HSE gives F on O's site in amorphous InGaZnO4 (cooled at 270 K/ps) (at an O site originally bonded to Ga at 1.90 Å, Zn at 1.98 Å, Zn at 2.05 Å, In at 2.19 Å) (remark: a learned potential made the glass; not checked against measurements; one site in one model; includes a lasting rearrangement of the glass) a trap depth Ec − Et (1+/1-) of -0.69 eV.

r2SCAN+rVV10+SOC predicts that O on B's site beside a vacancy of N in free-standing monolayer h-BN (remark: the same atoms are lower as another defect; the conduction band edge is a weakly bound state; such values missed their lab check) has a trap depth Ec − Et (1+/0) of 5.46 eV and a trap depth Ec − Et (0/1-) of 0.90 eV.

HSE06 (relaxed in HSE06) gives N on O's site in amorphous In-Ga-Zn oxide (In:Ga:Zn = 2:1:2) (at an O site originally bonded to Zn at 1.96 Å, In at 2.10 Å, In at 2.18 Å, In at 2.33 Å) (remark: a learned potential made the glass; not checked against measurements, and a related check on crystals missed; the RPA puts such levels lower in energy; one site in one model; may include the glass's own relaxation; includes a lasting rearrangement of the glass) a trap depth Ec − Et (1+/1-) of 0.32 eV.

r²SCAN predicts that a peroxide center from intrinsic hole trapping (q = +2) in amorphous indium-gallium-zinc oxide with a metal atom ratio of 1:4:1 (on atoms within a few Å of an O site at the top of the valence band, originally bonded to Ga at 1.82 Å, Ga at 1.91 Å, In at 2.10 Å) (remark: a learned potential made the glass; not checked against measurements, and a related check on crystals missed; a single hole may be bound too weakly; one site in one model; includes a lasting rearrangement of the glass) has a trap depth Ec − Et (2+/1+) of 1.51 eV and a trap level Et − Ev (2+/1+) of 0.37 eV.

DD-PBE0 gives a-InGaZnO (In:Ga:Zn = 10:1:1) with one O atom replaced by N (at an O site originally bonded to Ga at 1.83 Å, Zn at 1.94 Å, In at 2.13 Å) (remark: a learned potential made the glass; not checked against measurements, and a related check on crystals missed; one site in one model; may include the glass's own relaxation) a trap depth Ec − Et (1+/1-) of 0.47 eV and a trap level Et − Ev (1+/1-) of 2.34 eV.

HSE06 (relaxed in HSE06) predicts that an O vacancy holding two H in amorphous In-Ga-Zn oxide (In:Ga:Zn = 5:1:6) (mean over sites) (remark: a learned potential made the glass; not checked against measurements; the RPA puts such levels lower in energy; some of its traps are shallow in r2SCAN, and may ionise in a larger cell) has a trap depth Ec − Et (2+/0) of -0.77 eV and an EC − ε(+2/0) after any downhill hop in each charge state of -0.72 eV.

HSE predicts that N on O's site in amorphous In-Ga-Zn oxide (In:Ga:Zn = 5:1:3) (at an O site originally bonded to Zn at 1.99 Å, In at 2.08 Å, Zn at 2.12 Å, In at 2.19 Å) (remark: a learned potential made the glass; not checked against measurements, and a related check on crystals missed; a single hole may be bound too weakly; one site in one model; may include the glass's own relaxation) has a trap depth Ec − Et (1+/0) of 0.42 eV, a trap depth Ec − Et (0/1-) of 0.59 eV, a trap level Et − Ev (1+/0) of 1.72 eV and a trap level Et − Ev (0/1-) of 1.55 eV.

DD-PBE0 gives an interstitial O2 molecule in amorphous In-Zn oxide (In:Zn = 1:1) (at a site beside a void where it rests at charge -1 as a superoxide ion, with O bonded to Zn at 1.99 Å, Zn at 2.09 Å, and O bonded to Zn at 2.32 Å, In at 2.41 Å) (remark: a learned potential made the glass; not checked against measurements, and a related check on crystals missed; one site in one model; includes a lasting rearrangement of the glass) a trap depth Ec − Et (1-/2-) of 1.13 eV.